We ran one-shot HSE06 on r2SCAN+rVV10 orbitals and geometries on an isolated slab with 2 metal-atom layers built from bulk P21/c Hf$_{0.5}$Zr$_{0.5}$O$_{2}$ in the (100) orientation (plane-by-plane Hf/Zr ordering, uncovered surfaces) (remark: not checked against measurements) and found that its surface energy γ (mean of both faces) is 1.58 J/m2 and its E$_{rel}$ (reference: bulk monoclinic P21/c) is 1352.2 meV per cation. When a freestanding HfO$_{2}$ membrane with (110) faces and 8 cation layers, derived from the polar oIII polymorph (Pca2_1) (c is the polar axis, O adatoms bound as peroxide, 1 per 36 Å² on each surface) is calculated with r2SCAN+rVV10 (remark: not checked against measurements), the surface energy γ (mean of both faces, relative to the crystal and free O2 at 0 K) is 2.06 J/m2, the energy above the monoclinic bulk (space group P21/c), with O$_{2}$ referenced to the free molecule at 0 K is 631.5 meV per cation, the ΔE$_{bulk}$ of the parent phase relative to the m-phase (P21/c) is 44.8 meV per cation, the energy to add oxygen from O$_{2}$ to the adsorbate-free film as peroxide, per added atom (negative if downhill) is -0.028 eV, the magnitude of the vacuum-level step across the film is 1.83 eV and the ionisation energy minus that of the adsorbate-free film (taken from the bulk valence band edge, mean of both sides) is 1.40 eV. We ran r2SCAN on r2SCAN+rVV10 geometries on a free-standing (001) slab of tetragonal (P42/nmc) ZrO$_{2}$ with 6 cation layers (bare slab, Miller indices for a 3.6 × 3.6 × 5.2 Å cell) (remark: not checked against measurements) and found that its surface energy γ (mean of both faces) is 1.39 J/m2, its E$_{rel}$ (reference: bulk monoclinic P21/c) is 452.0 meV per cation, its ΔE$_{bulk}$ of the parent phase relative to the m-phase (P21/c) is 79.8 meV per cation and its magnitude of the vacuum-level step across the film is 0.00 eV.